Calculated properties

formula  space group  case  method  electron work function [eV]  lab value
AuAl  P2_1/m, #11  (0 1 0) face, 5.2 Å slab  DFT (PBE)  4.27  -
PtTe  R-3m, #166  (11-20) face, 4.0 Å slab  DFT (PBE)  4.50  -
C49 TiSi2  Cmcm  (001) surface, 8.9 Å film  r2SCAN meta-GGA  4.56  TiSi2 (Fddd): work function = 3.95 eV
MoReS4  Cm, #8  2D sheet, 1L  DFT (PBE)  4.52  -